{"compound": "LaNi2In3", "space_group": "P6/mmm", "method": "r²SCAN", "reflectance dip wavelength [nm]": 440, "reflectivity at the dip [%]": 41}
{"compound": "Ca2AgGa", "space_group": "#38", "method": "r²SCAN", "reflectance dip wavelength [nm]": 400, "reflectivity at the dip [%]": 48}
{"compound": "SrMg4Ga2", "space_group": "#65", "method": "r²SCAN", "reflectance dip wavelength [nm]": 720, "reflectivity at the dip [%]": 61}
{"compound": "Cu2BS3", "space_group": "#36", "method": "r²SCAN", "reflectance dip wavelength [nm]": 660, "reflectivity at the dip [%]": 5}